First-principles data

Q: What does HSE06 give for Mg vacancy in Ca3MgO4 in Cmmm (remark: further charges may be stable)?
A: The trap level Et − Ev (+/2+) is 0.33 eV, the trap depth Ec − Et (+/2+) is 5.28 eV, the trap level Et − Ev (−/+) is 0.59 eV, the trap depth Ec − Et (−/+) is 5.02 eV, the trap level Et − Ev (2−/−) is 0.78 eV and the trap depth Ec − Et (2−/−) is 4.83 eV.

Q: What does HSE06 give for a Cr_Ti center in trigonal CaTiTeO6 in P312?
A: The trap level Et − Ev (0/+) is 0.97 eV, the trap depth Ec − Et (0/+) is 3.32 eV, the trap level Et − Ev (−/0) is 2.37 eV and the trap depth Ec − Et (−/0) is 1.92 eV.

Q: What does HSE06 give for an Al_Zn center in defect chalcopyrite zinc gallium selenide in I-4?
A: The trap level Et − Ev (0/+) is 2.49 eV and the trap depth Ec − Et (0/+) is 0.03 eV.

Task: estimate the HSE06 result for N on Se's site in defect chalcopyrite HgAl2Se4 in I-4 (remark: further charges may be stable).
Answer: trap level Et − Ev (−/0) 0.79 eV and trap depth Ec − Et (−/0) 1.62 eV

Q: What does r2SCAN with HSE06 band edges give for a Li_Mg center in orthorhombic Mg3HgO4 in Cmmm (site 4f at 0.25 0.25 0.5) (remark: further charges may be stable)?
A: The trap level Et − Ev (−/0) is 0.53 eV and the trap depth Ec − Et (−/0) is 1.61 eV.

Q: What does HSE06 give for S on N's site in WN2 in Fd-3m (remark: further charges may be stable)?
A: The trap level Et − Ev (0/+) is 1.38 eV and the trap depth Ec − Et (0/+) is 0.00 eV.

Task: estimate the PBE0 result for Mg_Al-Ca_Al in alpha-alumina in R-3c.
Answer: trap level Et − Ev (−/0) 1.66 eV and trap level Et − Ev (2−/−) 2.17 eV

Task: estimate the r2SCAN+rVV10 with HSE06 band edges result for an O_Sb center in cubic cesium potassium antimonide (CsK2Sb) in Fm-3m.
Answer: trap level Et − Ev (0/+) 0.91 eV and trap depth Ec − Et (0/+) 0.86 eV